Within r2SCAN+rVV10, Gd(NO3)(OH)2 (space group P21) is found to have an incompressibility of 59 GPa.
Within r2SCAN+rVV10, KSb (space group P21/c) is found to have an incompressibility of 18 GPa.
HfZrSn4 (space group Amm2) was studied in r²SCAN, where its incompressibility equals 91 GPa.
Cr4TiZr (space group P-3m1) was studied in r²SCAN, where its incompressibility equals 120 GPa.